First-principles data

According to LDA, a 6-layer stack of BN in Ab Bc Ab Ca Ab Bc stacking (sites lettered from the bottom, anions in capitals) (remark: not checked against measurements) has a lattice constant (fixed at the lone layer's) of 2.489 Å, an electrostatic potential step (vacuum above minus below) of 151.3 mV and an out-of-plane 2D polarization (positive upward) of 1.34 pC/m.
According to r2SCAN+rVV10, the reaction HCl(g) → HCl(surface, split or whole) on α-quartz SiO2(10-10) with 7.6 vicinal silanols per nm², after adsorbing 0.8 HCl per nm² (1.31 nm² cell) (remark: not checked against measurements) has a mean reaction energy (from zero up to this coverage) of -0.40 eV.
According to r2SCAN, Hf on Si's site near the interface of monoclinic HfO2(001) on amorphous SiO2 (0.9 Å into the amorphous SiO2 from interface 2, at a site bonded to 4 O) (remark: one site in one model; one charge is only metastable; the same calculation in HSE06 missed its lab check) has a transition level above valence band of monoclinic HfO2 (0/-1) of 4.74 eV.
According to HISS, N_O near the SiO2/GaN polar-face interfaces (6.0 Å into the amorphous SiO2 from interface 2, the N face, (000-1), of GaN against SiO2, at a site bonded to 2 Si) (remark: one site in one model; shallow levels aren't counted; includes a wider rearrangement of the stack; a more oxidized form may be more stable) has a stable charge with the Fermi level at the VBM of GaN of 3 e and a stable charge with the Fermi level at the CBM of GaN of -1 e.